Q: What does r²SCAN+rVV10//rev-vdW-DF2 give for the surface reaction CHCCHCCH* + O* ⟶ CHCCHCC* + OH* on the Ru(0001) slab (remark: the same calculation in rev-vdW-DF2 missed its lab check)?
A: The reaction barrier referenced to the separately adsorbed reactants is 1.92 eV.

Q: What does r²SCAN+rVV10//rev-vdW-DF2 give for the reaction Ni(CH2CHCH2)(Cp)* + O* → Ni(CH2CHCH)(Cp)* + OH* on Ni(111) (remark: the same calculation in rev-vdW-DF2 missed its lab check)?
A: The reaction barrier referenced to the separately adsorbed reactants is 0.87 eV.

Q: What does r²SCAN+rVV10//rev-vdW-DF2 give for the reaction Rh(acac)3* + H* → Rh(acac)2* + Hacac* on Rh(211) (Hacac: acetylacetone (enol), acac: acetylacetonate) (remark: the same calculation in rev-vdW-DF2 missed its lab check; the energy of spin polarization is rev-vdW-DF2's; the saddle is only one stage's, and another may be higher; DFT didn't follow the whole path; the slab's lower magnetic state isn't used)?
A: The reaction barrier referenced to the separately adsorbed reactants is 1.63 eV.

Task: estimate the RPBE//rev-vdW-DF2 result for the reaction Al(C2H5)3Cl* + RuCl3* → Al(C2H5)2Cl* + Ru(C2H5)Cl3* on the Al-terminated RuAl(100) surface (remark: a pose with a barely broken bond is lower; a bond is so stretched that an adsorbate may be little more than its pieces; close to its periodic image, so may depend on the cell's size; the barrier may be far too high, as the path may not begin at the reactant's lowest pose; only an estimate, as no saddle converged).
Answer: reaction barrier referenced to the separately adsorbed reactants 1.82 eV

Q: What does r²SCAN+rVV10//rev-vdW-DF2 give for the reaction MoHF5* + H* → MoF5* + H2* on Mo(110) (remark: the same calculation in rev-vdW-DF2 missed its lab check; only an estimate, as no saddle converged)?
A: The reaction barrier referenced to the separately adsorbed reactants is 1.34 eV.

Task: estimate the optB88-vdW//rev-vdW-DF2 result for the surface reaction CH3CH2C(O)CHCCHCH* + O* ⟶ CH3CH2C(O)CHCCHC* + OH* on the Ir(211) slab (remark: the same calculation in rev-vdW-DF2 missed its lab check).
Answer: reaction barrier referenced to the separately adsorbed reactants 1.82 eV

Task: estimate the RPBE//rev-vdW-DF2 result for the surface reaction CH3CHCO* + O* ⟶ CH2CHCO* + OH* on the Co(0001) slab.
Answer: reaction barrier referenced to the separately adsorbed reactants 1.53 eV

Q: What does r²SCAN+rVV10//rev-vdW-DF2 give for the reaction WF6* + BH2* → WF5* + BH2F* on W(110) (remark: the same calculation in rev-vdW-DF2 missed its lab check; an adsorbed state has a lower form, perhaps behind a barrier; the path may rise further; only an estimate, as no saddle converged; further bonds break past the saddle)?
A: The reaction barrier referenced to the separately adsorbed reactants is 0.44 eV.

Task: estimate the RPBE//rev-vdW-DF2 result for the surface reaction AlH3I* + TiI3* → TiHI3* + AlH2I* on the Al-terminated γ-TiAl(110) surface (remark: a bond is so stretched that an adsorbate may be little more than its pieces; the saddle is only one stage's, and another may be higher; DFT didn't follow the whole path).
Answer: reaction barrier referenced to the separately adsorbed reactants 0.54 eV

Task: estimate the r²SCAN+rVV10//rev-vdW-DF2 result for the Langmuir-Hinshelwood step hfac* + CH3CH2OH* → Hhfac* + CH3CH2O* on Cu(111) (Hhfac: hexafluoroacetylacetone (enol), hfac: hexafluoroacetylacetonate) (remark: the same calculation in rev-vdW-DF2 missed its lab check; a lower minimum lies just before the saddle).
Answer: reaction barrier referenced to the separately adsorbed reactants 0.26 eV

Task: estimate the r²SCAN+rVV10//rev-vdW-DF2 result for the reaction Rh(acac)(CO)2* + H* → Rh(CO)2* + Hacac* on Al/Rh-terminated RhAl(110) (Hacac: acetylacetone (enol), acac: acetylacetonate) (remark: the same calculation in rev-vdW-DF2 missed its lab check; the saddle is only one stage's, and another may be higher; DFT didn't follow the whole path).
Answer: reaction barrier referenced to the separately adsorbed reactants 1.58 eV

Q: What does optB88-vdW//rev-vdW-DF2 give for the reaction Nb(CH3O)2* + H* → Nb(CH3O)* + CH3OH* on Si-terminated NbSi2(10-12) (remark: the same calculation in rev-vdW-DF2 missed its lab check; a lower path, on which other bonds change too, may exist; only an estimate, as no saddle converged)?
A: The reaction barrier referenced to the separately adsorbed reactants is 1.93 eV.